amorphous HfO2 with 6.7 F per nm², surface Hf atom (bonded to 3 O, 4 F and H; 2.7 Å below the adsorbate-free surface's top heavy atom) beside intact adsorbed Si2H6, coverage 0.84 per nm²
functional: HSE06 ΔSCF on r²SCAN+rVV10 geometries
remark: its lab check passed, but had no case like this; one small patch, and a learned potential made the glass; the surface is metastable, as it has a lower form; less sure for a transition metal in a compound
E_B(Hf 4f7/2) − E_B(substrate Hf 4f7/2): 0.90 eV